1. 2H-Ge0.5Si0.5, temperature: 300: Boltzmann equation in PBEsol mean lattice thermal conductivity at 300 K by the Boltzmann equation in PBEsol 93.29 W/(m K), lattice thermal conductivity in its worst direction at 300 K by the Boltzmann equation in PBEsol 83.83 W/(m K), ratio of the best direction's lattice thermal conductivity to the worst's at 300 K by the Boltzmann equation in PBEsol 1.17, mean width of the phonons, as a share of their frequency, at 300 K by the Boltzmann equation in PBEsol 0.19 %, share of the lattice thermal conductivity that is tunnelling between modes at 300 K by the Boltzmann equation in PBEsol 0.04 %
2. zircon-type tantalum borate, temperature: 300: Boltzmann equation in PBEsol mean lattice thermal conductivity at 300 K by the Boltzmann equation in PBEsol 46.18 W/(m K), lattice thermal conductivity in its worst direction at 300 K by the Boltzmann equation in PBEsol 43.20 W/(m K), ratio of the best direction's lattice thermal conductivity to the worst's at 300 K by the Boltzmann equation in PBEsol 1.21, mean width of the phonons, as a share of their frequency, at 300 K by the Boltzmann equation in PBEsol 0.70 %, share of the lattice thermal conductivity that is tunnelling between modes at 300 K by the Boltzmann equation in PBEsol 1.00 %